r2SCAN gives LaRhAuGa2 in P4/nmm a formation energy of -0.8 eV per atom.

r2SCAN gives CrPd5Te in P4/mmm (at 16 GPa) a net magnetic moment of 0.0 μB per atom.

AM05 predicts that Fe5CoSi2 in P-4m2 has a volume of 10 Å³ per atom.

PBEsol gives Zn3Al2S5Se in R3 (+3% biaxial strain in the (0001) plane) an onset of strong absorption (10 per μm) of 3.336 eV, a reflectance at 589 nm of 21.50 %, a refractive index at 589 nm of 2.729, an extinction coefficient at 589 nm of 0.013, a refractive index at 193 nm of 2.435 and an extinction coefficient at 193 nm of 1.933.

PBEsol predicts that RbPuCO₅ in P6₃/mmc has a density of 5.769 g/cm³, a mean distance to the nearest neighbour of 1.703 Å, a lattice constant a of 5.059 Å, a lattice constant c of 10.95 Å and a mean distance from the Rb site to its 12 nearest neighbours of 3.127 Å.

EAM (force field) gives Co3Pt2 in P-3m1 a shear modulus (Hill average) of 62.59 GPa, a Young's modulus (Hill average) of 171.3 GPa, an elastic constant C11 of 299.2 GPa, an elastic constant C12 of 190.3 GPa, an elastic constant C13 of 164.0 GPa and an elastic constant C33 of 322.5 GPa.

PET-OMat-S (machine-learned potential) predicts that Cd₂Hg₃ZnS₆ in P3m1 has an elastic constant C44 of 16.29 GPa, a Poisson's ratio (Hill average) of 0.350, a longitudinal speed of sound in a polycrystal of 3.617 km/s, a transverse speed of sound in a polycrystal of 1.738 km/s and an elastic Debye temperature of 197.5 K.

r2SCAN gives Ni₂InSn₂ in P3m1 a density of 8.622 g/cm³, a mean distance to the nearest neighbour of 2.659 Å, a lattice constant a of 4.404 Å, a lattice constant c of 5.385 Å and a mean distance from the In site to its 11 nearest neighbours of 2.916 Å.

SevenNet-0 (machine-learned potential) gives CaZrN₂ in R3̄m a formation energy of -1.5 eV per atom.

PET-OMat-S (machine-learned potential) gives Cs4Te3Se in Pm a formation energy of -0.9 eV per atom.

r2SCAN gives Sc₂PdSb₃ in P4̄m2 (+1.5% biaxial strain parallel to (001), zero out-of-plane strain) a density of states within about 0.2 eV of the Fermi level of 0.607 states/eV per atom, an energy relative to the unstrained cell of 6.163 meV/atom and a mean in-plane stress, positive in tension of 2.772 GPa.

MACE-MPA-0 (machine-learned potential) gives CuAuIn₃ in P2/m (remark: without LO-TO splitting) a highest zone-center phonon frequency of 147 cm⁻¹.

r2SCAN gives Au₂SnSb₂ in R3̄m (+3% equibiaxial strain in (0001)) a strain normal to the (0001) plane of -4.251 %.

PBEsol gives VCo₂Pb in Fm3̄m a formation energy of 0.3 eV per atom.

PBEsol gives ordered Sn₀.₄Si₀.₂Ge₀.₄ in R3m (+1.2% equibiaxial strain in (0001)) a density of states within about 0.2 eV of the Fermi level of 0.105 states/eV per atom, an energy relative to the unstrained cell of 2.506 meV/atom and a mean in-plane stress, positive in tension of 1.294 GPa.

HISS gives FeCo₂Ni in I4̄m2 (-0.8% equibiaxial strain in (001)) (remark: doubtful: the run may have ended in a false, metastable or unconverged electronic or spin state) a density of states within about 0.2 eV of the Fermi level of 0.433 states/eV per atom, a spin polarisation near the Fermi level of -57.02 % and a largest spin moment on one atom of 3.249 μB.

LAK gives Zr₂IrRh₃ in R3̄m (remark: doubtful: it includes the strain energy of another functional's geometry) a formation energy of -0.6 eV per atom.

HSE06 predicts that Lu3PdNi2 in P4/mmm (+2% biaxial strain in the (100) plane, other dimensions held) has a density of states within about 0.2 eV of the Fermi level of 0.496 states/eV per atom, an energy relative to the unstrained cell of 10.88 meV/atom and a mean in-plane stress, positive in tension of 4.507 GPa.

r2SCAN predicts that WRu3 in Imm2 (-1.5% uniaxial strain along [001]) has a density of states within about 0.2 eV of the Fermi level of 0.779 states/eV per atom, a mean Fermi velocity of 4.948 10⁵ m/s, an energy relative to the unstrained cell of 4.667 meV/atom and a uniaxial stress, positive in tension of -6.888 GPa.

r2SCAN+rVV10 predicts that C₇H₇NO₂Te₄ in P2₁/c has a hole mass (harmonic mean over directions) of 1.401 m_e.

HSE06 gives Cd₅HgS₅Te in P3m1 (under 2 GPa) a theoretical smallest direct gap of 0.430 eV.

MGGAC predicts that YNbO₄ in P4̄m2 (remark: doubtful) has a mean electron effective mass of 0.71 electron masses.

optPBE-vdW gives W₃Mo₄ in I4/mmm (remark: doubtful) a density of states within about 0.2 eV of the Fermi level of 0.534 states/eV per atom.

r2SCAN gives Co₂IrAl₄ in R3̄m a volume of 13 Å³ per atom.